First-principles data

1. a shorted capacitor of polar (Pca21) Hf0.5Zr0.5O2 (001) between Si-ended CoSi2(001) electrodes, 8 cation planes thick, ordered alloy, fluorite-type CoSi2 strained to fit the film, abrupt single-domain model, polarization counted from cubic fluorite, with 1/2 H added for each outermost cation at its top interface, at the top electrode: LDA on r2SCAN+rVV10 geometries (remark: the same calculation in r2SCAN+rVV10 missed its lab check; the electrode is strained by up to 5.1%; includes any change in the interface's bonding) change in the electron barrier on polarization switching (pointing away from the electrode minus toward it) 0.26 eV
2. (0001)-oriented wurtzite-type Al₀.₆₇Sc₀.₃₃N between Ru(0001) electrodes at zero bias, 8 cation planes thick, ordered alloy with zigzag chains of the rarer cation, hcp Ru strained to fit the film, abrupt single-domain model, with 1 N added for each outermost cation at its top interface, at the bottom electrode: r2SCAN+rVV10 (remark: this method missed its lab check; includes any change in the interface's bonding) change in the electron barrier on polarization switching (pointing away from the electrode minus toward it) -0.04 eV, effective screening length -0.002 Å
3. shorted capacitor of tetragonal (P4mm) PbZr0.5Ti0.5O3 (001) between Ru(0001) electrodes, 11 cation planes thick, ending in PbO, ordered alloy, hcp Ru strained to fit the film, single domain: LDA on r2SCAN+rVV10 geometries (remark: the same calculation in r2SCAN+rVV10 missed its lab check; an interface reacted; includes any change in the interface's bonding) change in the electron barrier on polarization switching (pointing away from the electrode minus toward it) -0.56 eV
4. (001)-oriented polar orthorhombic ZrO₂ (space group Pca2_1) between short-circuited titanium-terminated TiN(111) electrodes, 8 cation planes thick, rock-salt TiN strained to fit the film, abrupt single-domain model, polarization counted from cubic fluorite, with 1/2 N added for each outermost cation at its top interface, at the bottom electrode: LDA on r2SCAN+rVV10 geometries (remark: the same calculation in r2SCAN+rVV10 missed its lab check; a band edge is near the Fermi level in r2SCAN+rVV10, so carriers may spill into the film; electrons in the film probably pin an interface's barrier; includes any change in the interface's bonding) change in the electron barrier on polarization switching (pointing away from the electrode minus toward it) 0.52 eV
5. Al/o-ZrO₂/Al stack in short circuit ((001)-oriented Pca2_1 film, (111)-oriented metal), MFM stack with abrupt interfaces, single-domain FE of 8 cation layers, FCC aluminum strained to the FE lattice, P counted from nonpolar cubic fluorite: RPBE on r2SCAN+rVV10 geometries (remark: the same calculation in r2SCAN+rVV10 missed its lab check; the electrode is strained by up to 6.5%; includes any change in the interface's bonding) change in the electron barrier on polarization switching (pointing away from the electrode minus toward it) -0.23 eV
6. wurtzite-phase Zn₀.₆₇Mg₀.₃₃O (0001) layer between two grounded B-terminated ZrB₂ (0001) contacts, thickness 8 cation layers, zigzag-chain ordering of the minority cation, ZrB₂ in the AlB₂ structure strained to the film's in-plane lattice, single domain, abrupt interfaces: RPBE on r2SCAN+rVV10 geometries (remark: the same calculation in r2SCAN+rVV10 missed its lab check; carriers spilled into the film in r2SCAN+rVV10, so barriers and fields reflect a pinned band edge, not the interface; includes any change in the interface's bonding) change in the electron barrier on polarization switching (pointing away from the electrode minus toward it) -2.15 eV
7. short-circuited metal-insulator-metal stack (metal: Pt(111), insulator: wurtzite AlN(0001)), 8 cation planes thick, fcc Pt strained to fit the film, single domain, with 1/3 F added for each outermost cation at its top interface, at the bottom electrode: TASK on r2SCAN+rVV10 geometries (remark: the same calculation in r2SCAN+rVV10 missed its lab check; an electrode reconstructed; an interface reacted; includes any change in the interface's bonding) change in the electron barrier on polarization switching (pointing away from the electrode minus toward it) -0.10 eV
8. Au/o-HfO₂/Au stack in short circuit ((001)-oriented Pca2_1 film, (111)-oriented metal), MFM stack with abrupt interfaces, single-domain FE of 8 cation layers, FCC gold strained to the FE lattice, P counted from nonpolar cubic fluorite: TASK on r2SCAN+rVV10 geometries (remark: the same calculation in r2SCAN+rVV10 missed its lab check; an electrode reconstructed; includes any change in the interface's bonding) change in the electron barrier on polarization switching (pointing away from the electrode minus toward it) -0.15 eV
9. a shorted capacitor of polar (Pca21) ZrO2 (001) between Mo(110) electrodes, 8 cation planes thick, bcc Mo strained to fit the film, abrupt single-domain model, polarization counted from cubic fluorite, with 1/2 H added for each outermost cation at its top interface, at the top electrode: TASK on r2SCAN+rVV10 geometries (remark: the same calculation in r2SCAN+rVV10 missed its lab check; includes any change in the interface's bonding) change in the electron barrier on polarization switching (pointing away from the electrode minus toward it) 0.26 eV
10. a shorted capacitor of polar (Pca21) Hf0.5Zr0.5O2 (111) between Pt(111) electrodes, 6 cation planes thick, ordered alloy, fcc Pt strained to fit the film, abrupt single-domain model, polarization counted from cubic fluorite, with 1/2 O removed for each outermost cation at its top interface, at the bottom electrode: r2SCAN+rVV10 (remark: this method missed its lab check; an electrode reconstructed; includes any change in the interface's bonding) change in the electron barrier on polarization switching (pointing away from the electrode minus toward it) 0.07 eV, effective screening length 0.010 Å
11. (001)-oriented polar orthorhombic Hf₀.₅Zr₀.₅O₂ (space group Pca2_1) between short-circuited titanium-terminated TiN(111) electrodes, 8 cation planes thick, ordered alloy, rock-salt TiN strained to fit the film, abrupt single-domain model, polarization counted from cubic fluorite, with Ti in place of all the outermost cations at its top interface, at the bottom electrode: r2SCAN+rVV10 (remark: this method missed its lab check; sensitive to spin; electrons in the film probably pin an interface's barrier; includes any change in the interface's bonding) change in the electron barrier on polarization switching (pointing away from the electrode minus toward it) 0.48 eV
12. V/o-Hf₀.₅Zr₀.₅O₂/V stack in short circuit ((001)-oriented Pca2_1 film, (111)-oriented metal), MFM stack with abrupt interfaces, single-domain ordered-alloy FE of 8 cation layers, BCC vanadium strained to the FE lattice, P counted from nonpolar cubic fluorite: r2SCAN+rVV10 (remark: this method missed its lab check; an electrode reconstructed; includes any change in the interface's bonding) change in the electron barrier on polarization switching (pointing away from the electrode minus toward it) -0.21 eV, effective screening length -0.016 Å
13. short-circuited metal-insulator-metal stack (metal: Pt(111), insulator: wurtzite Al₀.₆₇Sc₀.₃₃N(0001)), 8 cation planes thick, ordered alloy with zigzag chains of the rarer cation, fcc Pt strained to fit the film, abrupt single-domain model, with Ga in place of all the outermost cations at its top interface, at the bottom electrode: LDA on r2SCAN+rVV10 geometries (remark: the same calculation in r2SCAN+rVV10 missed its lab check; includes any change in the interface's bonding) change in the electron barrier on polarization switching (pointing away from the electrode minus toward it) -0.38 eV
14. a shorted capacitor of polar (Pca21) Hf0.5Zr0.5O2 (001) between W(110) electrodes, 8 cation planes thick, ordered alloy, bcc W strained to fit the film, abrupt single-domain model, polarization counted from cubic fluorite, with 1/2 O removed and 1/2 N added for each outermost cation at its top interface, at the top electrode: LDA on r2SCAN+rVV10 geometries (remark: the same calculation in r2SCAN+rVV10 missed its lab check; includes any change in the interface's bonding) change in the electron barrier on polarization switching (pointing away from the electrode minus toward it) 0.28 eV
15. a shorted capacitor of polar (Pca21) HfO2 (001) between Nb(110) electrodes, 8 cation planes thick, bcc Nb strained to fit the film, abrupt single-domain model, polarization counted from cubic fluorite: PBEsol with a finer k-mesh on r2SCAN+rVV10 geometries (remark: the same calculation in r2SCAN+rVV10 missed its lab check; includes any change in the interface's bonding) change in the electron barrier on polarization switching (pointing away from the electrode minus toward it) -0.44 eV
16. (001)-oriented polar orthorhombic Hf₀.₅Zr₀.₅O₂ (space group Pca2_1) between short-circuited oxygen-terminated RuO₂(100) electrodes, 8 cation planes thick, ordered alloy, rutile RuO2 strained to fit the film, abrupt single-domain model, polarization counted from cubic fluorite, with 1/2 O added for each outermost cation at its top interface, at the bottom electrode: PBEsol on r2SCAN+rVV10 geometries (remark: the same calculation in r2SCAN+rVV10 missed its lab check; sensitive to spin; includes any change in the interface's bonding) change in the electron barrier on polarization switching (pointing away from the electrode minus toward it) 1.26 eV
17. Mo/o-Hf₀.₅Zr₀.₅O₂/Mo stack in short circuit ((001)-oriented Pca2_1 film, (110)-oriented metal), thickness 8 cation layers, ordered alloy, in-plane biaxial strain -1%, bcc-Mo strained to the film's lattice, single domain, abrupt interfaces, cubic fluorite as the polarization reference: TASK on r2SCAN+rVV10 geometries (remark: the same calculation in r2SCAN+rVV10 missed its lab check; includes any change in the interface's bonding) change in the electron barrier on polarization switching (pointing away from the electrode minus toward it) -0.17 eV
18. wurtzite-type Ga₀.₆₇Sc₀.₃₃N(0001) capacitor with Si-terminated CoSi₂(111) electrodes at zero bias, film 8 cation layers thick, zigzag-chain ordering of the rarer cation, CaF2-type CoSi₂ coherently strained to the film, abrupt monodomain model: r2SCAN+rVV10 (remark: this method missed its lab check; includes any change in the interface's bonding) change in the electron barrier on polarization switching (pointing away from the electrode minus toward it) -0.66 eV, effective screening length -0.025 Å
19. FE PbZr₀.₅Ti₀.₅O₃ (tetragonal, P4mm, (001) orientation) contacted on both sides by VN(001) electrodes shorted together, 17 cation planes thick, ending in PbO, ordered alloy, rock-salt VN strained to fit the film, abrupt single-domain model: RPBE on r2SCAN+rVV10 geometries (remark: the same calculation in r2SCAN+rVV10 missed its lab check; carriers spilled into the film in r2SCAN+rVV10, so barriers and fields reflect a pinned band edge, not the interface; includes any change in the interface's bonding) change in the electron barrier on polarization switching (pointing away from the electrode minus toward it) -0.56 eV
20. shorted capacitor of polar (Pca21) Hf0.5Zr0.5O2 (001) on Ti-ended TiN(111) and under RuAl(110), 8 cation planes thick, ordered alloy, rock-salt TiN and CsCl-type RuAl strained to fit the film, abrupt single-domain model, polarization counted from cubic fluorite, at the bottom electrode: TASK on r2SCAN+rVV10 geometries (remark: the same calculation in r2SCAN+rVV10 missed its lab check; includes any change in the interface's bonding) change in the electron barrier on polarization switching (pointing away from the electrode minus toward it) 0.77 eV
21. a shorted capacitor of polar (Pca21) ZrO2 (001) on Ti-ended TiN(111) and under Mo(110), 8 cation planes thick, rock-salt TiN and bcc Mo strained to fit the film, abrupt single-domain model, polarization counted from cubic fluorite, at the top electrode: LDA on r2SCAN+rVV10 geometries (remark: the same calculation in r2SCAN+rVV10 missed its lab check; a band edge is near the Fermi level in r2SCAN+rVV10, so carriers may spill into the film; electrons in the film probably pin an interface's barrier; includes any change in the interface's bonding) change in the electron barrier on polarization switching (pointing away from the electrode minus toward it) -0.16 eV
22. a shorted capacitor of polar (Pca21) ZrO2 (111) between Pd(111) electrodes, 6 cation planes thick, fcc Pd strained to fit the film, abrupt single-domain model, polarization counted from cubic fluorite: spin-polarized r2SCAN+rVV10 on geometries relaxed without spin (remark: the same calculation in r2SCAN+rVV10 missed its lab check; includes any change in the interface's bonding) change in the electron barrier on polarization switching (pointing away from the electrode minus toward it) 0.16 eV
23. (001)-oriented polar orthorhombic ZrO₂ (space group Pca2_1) between short-circuited zirconium-terminated ZrB₂(0001) electrodes, thickness 8 cation planes, AlB₂-structured ZrB₂ strained in plane to the ferroelectric, atomically sharp interfaces, monodomain, polarization with respect to the cubic fluorite phase: PBEsol on r2SCAN+rVV10 geometries (remark: the same calculation in r2SCAN+rVV10 missed its lab check; includes any change in the interface's bonding) change in the electron barrier on polarization switching (pointing away from the electrode minus toward it) 0.41 eV
24. (001)-oriented polar orthorhombic HfO₂ (space group Pca2_1) between short-circuited titanium-terminated TiN(111) electrodes, 8 cation planes thick, rock-salt TiN strained to fit the film, abrupt single-domain model, polarization counted from cubic fluorite, with 1/2 O added for each outermost cation at its top interface, at the top electrode: PBEsol on r2SCAN+rVV10 geometries (remark: the same calculation in r2SCAN+rVV10 missed its lab check; includes any change in the interface's bonding) change in the electron barrier on polarization switching (pointing away from the electrode minus toward it) 0.05 eV